Computed values

At the ωB97M-V//ωB97X-D3(BJ) level, the gas-phase ligand exchange Ni(tmeda)Cl2 + Al(C2H5)3 → Ni(tmeda)(C2H5)Cl + Al(C2H5)2Cl (tmeda: tetramethylethylenediamine) (remark: not checked against measurements; a ground state's spin is unsure) shows a ΔrH(298 K) of 22.1 kJ/mol, a Gibbs free energy change for the reaction at 100 °C and 1 bar of 20.6 kJ/mol, a Gibbs free energy change for the reaction at 200 °C and 1 bar of 20.0 kJ/mol, a Gibbs free energy change for the reaction at 300 °C and 1 bar of 19.3 kJ/mol and a Gibbs free energy change for the reaction at 400 °C and 1 bar of 18.7 kJ/mol.